{"compound": "Cd₃Hg₃SSe₅", "space_group": "Cm", "method": "Stillinger-Weber (force field)", "shear modulus (Hill average) [GPa]": 25.63, "Young's modulus (Hill average) [GPa]": 66.37, "Poisson's ratio (Hill average)": 0.295, "longitudinal speed of sound in a polycrystal [km/s]": 3.573, "transverse speed of sound in a polycrystal [km/s]": 1.928, "elastic Debye temperature [K]": 212.5}
{"compound": "PbNi2Br6", "space_group": "P-31m", "method": "rVV10", "lowest optical phonon at the zone centre (negative if imaginary) [cm⁻¹]": 22.78}